crystal; case; method; remark; ε_vert(+1→0) − E_VBM(Al0.25Ga0.75N) [eV]; Franck-Condon relaxation energy in charge state 0 after the vertical transition from +1 [eV]; ε_vert(0→+1) − E_VBM(Al0.25Ga0.75N) [eV]; Franck-Condon relaxation energy in charge state +1 after the vertical transition from 0 [eV]; offset ΔQ of the potential energy minima in the configuration coordinate diagram, +1/0 [amu^½ Å]
nitrogen vacancy near the Al2O3/Al0.25Ga0.75N(0001) interface; Al0.25Ga0.75N side of interface 2, the N-face (000-1) of Al0.25Ga0.75N facing Al2O3, 6.1 Å in, 1 Al and 3 Ga neighbours; HSE; "one site in one model; this method missed its lab check"; 4.04; 0.71; 2.49; 0.83; 2.9